DFT results

Within HISS, a substitutional indium dopant (InSi) in diamond cubic Si [Fd-3m, no. 227] (net spin 1 μB at charge 0 and 0 μB at charge -1) is found to have a generalised configuration coordinate offset ΔQ between the 0 and -1 charge states of 1.34 amu^½ Å and a maximum atomic displacement between charge states 0 and -1 of 0.08 Å.
Al-doped tetragonal (P42/nmc) Hf0.5Zr0.5O2 with Al on 6.25% of cation sites and compensating vacancies on 1.56% of O sites (clamped to the polar phase's (001) plane at -1% biaxial strain, in its own lowest orientation, one quasi-random Hf15Zr15Al2O63 cell) was studied in r2SCAN+rVV10 (remark: not checked against measurements), where its orientationally averaged ε_∞ equals 4.80.
ZrCl4 on an otherwise clean Co(0001) surface (coverage 1.19 per nm², intact) was studied in r2SCAN+rVV10, where its net Bader charge of the adsorbate equals -0.64 e, its Δφ upon adsorption equals -0.36 eV and its magnitude of the net Hirshfeld spin moment on the adsorbate equals 0.35 Bohr magnetons.
Within r²SCAN, a free-standing 2.41 nm thick (100) film of CoSi [P213] (44 atomic layers, both faces Co/Si-terminated and cut 0.87 Å above the next Co/Si layer, 300 K, current along the more conductive in-plane <100> axis) (remark: not checked against measurements; magnetic here, unlike the bulk, perhaps spuriously; functionals differ widely on its moments) is found to have a G_ball/W of 4.66 G₀/nm, an area-specific ballistic conductance G_bal/A of 0.150 ×10¹⁵ S/m², a conductance per unit cross section relative to bulk in the ballistic limit of 2.28, a CRTA conductivity divided by the bulk value at identical τ of 2.90 and a percentage of ballistic conductance carried by majority-spin electrons of 59 %.
Within ωB97M-V//ωB97X-D3(BJ), gaseous Zr(NHMe)(OMe)3 (name: trimethoxo(methylamido)zirconium) is found to have a N 2p character of the vertically ionized orbital of 74 %, a H 1s character of the vertically ionized orbital of 10 %, an O 2p character of the vertically ionized orbital of 7 %, a Zr 4d character of the vertically ionized orbital of 6 % and a √⟨r²⟩ of the orbital emptied upon vertical ionization of 1.6 Å.
Within r2SCAN+rVV10, C2H4 adsorbed on AlN(0001), with NH2 on three in four of the top Al atoms and NH3 on the rest (coverage 1.00 per nm², intact) (remark: the slab has an unscreened polarization field) is found to have a distortion energy of the surface on adsorption of 0.00 eV, an adsorbate distortion energy of 0.00 eV, an interaction energy between the deformed adsorbate and the deformed surface of -0.23 eV, a nonlocal vdW term of the adsorption energy of -0.13 eV, a ΔE_ZPE on adsorption of 0.02 eV and a highest-frequency harmonic mode of the adsorbate of 3219 cm^-1.
An O atom (bonded to 3 In; 2.89 Å from the defect) at an O vacancy holding one H (charge +1; as H on metal; the missing O was bonded to 2 In and 2 Zn; nearest metals Zn at 1.7 Å, Zn at 2.0 Å, In at 2.1 Å, In at 3.0 Å and In at 3.5 Å) in melt-quenched amorphous InGaZnO4 (quench rate 270 K/ps) was studied in r²SCAN (remark: such values missed their lab check; a learned potential made the glass), where its electric quadrupole coupling constant C_Q of the O-17 nucleus equals 6.71 MHz and its asymmetry parameter η of the electric field gradient tensor equals 0.54.
an isolated system of one neutral gallium atom and one neutral ruthenium atom (lowest electronic state found, the interaction energy over the bare nuclei's repulsion) was studied in scalar-relativistic r2SCAN (remark: not checked against measurements), where its screening function at r = 0.7 Å equals 0.0218, its screening function at r = 0.8 Å equals 0.0149, its screening function at r = 0.9 Å equals 0.0104, its screening function at r = 1 Å equals 0.00726, its screening function at r = 1.1 Å equals 0.00505 and its screening function at r = 1.2 Å equals 0.00348.
the first transition state in the aqueous cleavage of the In-P bond of In(OH)2(H2O)-PH2 (a cluster model of InP) by water (1 further explicit water, in pure water, hydrolysis; at this point: 3 H transfers) was studied in B3LYP-D4/C-PCM, where its In–P distance to the leaving group equals 2.544 Å and its modulus of the imaginary frequency ω_i equals 1152 cm^-1.
Within PBEsol, polar orthorhombic (Pca21) HfO2 ((011) film at +2% biaxial strain, uniform polarization reversal through the tetragonal structure) (remark: the same calculation in r2SCAN+rVV10 missed its lab check; the tetragonal structure is distorted; real films switch at far lower fields) is found to have an intrinsic coercive field for forward switching, from the steepest slope of the energy path of 14.7 MV/cm and a backward intrinsic coercive field (maximum-slope estimate from the switching path) of 14.7 MV/cm.
Within RPBE at r2SCAN's lattice, hafnium substituting for gallium next to nitrogen substituting for oxygen (HfGa–NO) in beta-Ga2O3 (charge 0, at a 4-fold site of O and a 6-fold site of Ga, C1 symmetry) is found to have a shortest N–Ga bond length at the defect of 1.847 Å.
wurtzite Al0.75Sc0.25N with 8.33% La on the cation sublattice ((0001) film at -1% biaxial strain, one quasi-random Al32Sc12La4N48 cell) was studied in LDA (remark: not checked against measurements), where its ε_⊥^S (static, E ⊥ c) equals 11.25 and its static dielectric constant parallel to c at constant strain, ε_∥^S equals 15.06.
The reaction SiH2Cl2(g) → SiH2Cl* + Cl* (dissociative adsorption; SiH2Cl goes to the P atom and Cl to the Si atom) at the two atoms of one dimer (bare Si and bare P) on H-terminated Si(001)-(2×1) except at the reaction site (2.36 nm² cell) was studied in transition-state theory on rev-vdW-DF2//r2SCAN+rVV10 (remark: r2SCAN+rVV10 missed its lab check on barriers; a barrierless path may exist), where its log10 of the gas-surface reaction rate in s⁻¹ per free site at a reactant gas pressure of 1 Torr and 400 °C equals -3.4, its log10 of the gas-surface reaction rate in s⁻¹ per free site at a reactant gas pressure of 1 Torr and 600 °C equals -2.2, its log10 of the gas-surface reaction rate in s⁻¹ per free site at a reactant gas pressure of 1 Torr and 800 °C equals -1.4, its log10 of the gas-surface reaction rate in s⁻¹ per free site at a reactant gas pressure of 1 Torr and 1000 °C equals -0.8, its log10(k/s⁻¹) from the adsorbed state at 400 °C equals 5.2 and its log10(k/s⁻¹) from the adsorbed state at 600 °C equals 6.8.
Within CCSD(T)//ωB97X-D3(BJ), the gas-phase dissociative ionization e⁻ + nPr → CH3CH2CH⁺ (rearranged) + H + 2 e⁻ (parent molecule: propyl radical) (remark: not checked against measurements) is found to have a thermochemical threshold at 0 K of 11.06 eV.
Within r2SCAN+rVV10 on rescaled rev-vdW-DF2 geometries, P-substituted Cu(100) (one host atom replaced in the top layer) (remark: the same calculation in rev-vdW-DF2 missed its lab check on pure metals) is found to have a substitution energy of P for Cu (P referenced to gas-phase PH3 minus 3/2 H2, Cu to solid Cu) of -0.99 eV and an E_seg (vs. equivalent site 5.4 Å deep, negative when this site is preferred) of -0.87 eV.
the gas-phase DEA channel LaH2(OH) + e⁻ → LaH2 + OH⁻ was studied in B2GP-PLYP-D3(BJ)//ωB97X-D3(BJ) (remark: not checked against measurements), where its thermochemical threshold at 0 K equals 3.68 eV.
Within DD-PBE0 on HSE06 geometries, a titanium interstitial (Ti_{i}) in wurtzite GaN [P6_3mc, no. 186] (charge +3, spin 1/2, about Cs symmetry, nucleus: Ga with 4 N at 1.93 to 2.10 Å, 6.31 Å from the atom with the most spin) (remark: rough, as it's sensitive to the k-mesh; the isotropic part lacks core polarization) is found to have a ⁶⁹Ga isotropic hyperfine coupling of 5.31 MHz and a ⁶⁹Ga anisotropic hyperfine parameter b (A∥ = a + 2b) of 0.49 MHz.
As-substituted Ti(0001) (one host atom replaced in the top layer) was studied in rev-vdW-DF2 (remark: this method missed its lab check on pure metals; magnetic, but relaxed without spin), where its substitution energy of As for Ti (As referenced to gas-phase AsH3 minus 3/2 H2, Ti to solid Ti) equals -3.72 eV and its E_seg (vs. equivalent site 4.5 Å deep, negative when this site is preferred) equals -1.00 eV.
Within optB88-vdW//rev-vdW-DF2, F/TaSi2(10-12) adlayer system with atomic F on the Si termination (1.53 nm² cell) (remark: not checked against measurements; the surface itself rearranges; may be far too high, as forms that rebuild the surface were set aside) is found to have an average formation energy per adsorbed species at 15.7 per square nanometre, relative to F2 in the gas phase of -3.94 eV and an average formation energy per adsorbed species at 19.6 per square nanometre, relative to F2 in the gas phase of -3.89 eV.
Within RPBE//r2SCAN+rVV10, the reaction CH3* + H* → CH4(g) (recombinative desorption) at the two atoms of one dimer (Si-CH3 and Ge-H) on otherwise uncovered silicon (001) surface with 2×1 periodicity (2.36 nm² cell) (remark: not checked against measurements; other bonds change too; the surface rearranged as it relaxed) is found to have a reaction energy to the separated products of 0.79 eV, a reaction energy to the adsorbed products, before desorption of 0.88 eV and a desorption energy of the gas-phase product of -0.09 eV.
A Zn atom (bonded to 4 O; 3.69 Å from the defect) at an O vacancy holding one H (charge -1; as H on metal; the missing O was bonded to 4 Zn; nearest metals Zn at 1.1 Å, Zn at 1.6 Å, Zn at 2.2 Å, Zn at 3.2 Å and Zn at 3.3 Å) in amorphous phase of In-Ga-Zn-O with 1:1:4 cation stoichiometry was studied in LAK on r2SCAN geometries (remark: such values missed their lab check; a learned potential made the glass; metals trap two of the electrons, and in HSE06 such forms are almost never as stable as charge +1; includes a lasting rearrangement of the glass), where its ⁶⁷Zn NQCC (C_Q) equals -23.1 MHz.
Within ωB97M-V//ωB97X-D3(BJ), the dissociation of CoCl(CO)2⁻ into Co(CO)2⁻ and Cl in the gas phase (remark: not checked against measurements; unsure, as CCSD(T) disagrees; spin-contaminated; a ground state's spin is unsure) is found to have an energy of dissociation at 0 K of 4.81 eV.
Within binary-encounter-Bethe (BEB) theory on Hartree-Fock orbitals with an ωB97M-V threshold, gaseous Mo(C4H6)(CO) (name: (butadiene)(carbonyl)molybdenum) (remark: not checked against measurements; Hartree-Fock's electronic state may differ from DFT's) is found to have an electron-impact TICS at 50 eV of 18.8 Å², an electron-impact TICS at 70 eV of 19.6 Å², an electron-impact TICS at 100 eV of 18.9 Å², an electron-impact TICS at 200 eV of 15.0 Å², an electron-impact TICS at 500 eV of 8.81 Å² and an electron-impact TICS at 1000 eV of 5.35 Å².
Within r²SCAN, a Ga atom (bonded to 4 O; 3.51 Å from the defect) at interstitial H (charge +1; as a hydroxyl; nearest metals Ga at 2.3 Å, Zn at 2.4 Å, Ga at 3.3 Å, Zn at 3.3 Å and Zn at 3.4 Å) in amorphous In-Ga-Zn oxide (In:Ga:Zn = 1:3:2) (remark: such values missed their lab check; a learned potential made the glass) is found to have a ⁷¹Ga quadrupolar coupling constant C_Q of 16.6 MHz and an asymmetry parameter η of the electric field gradient tensor of 0.34.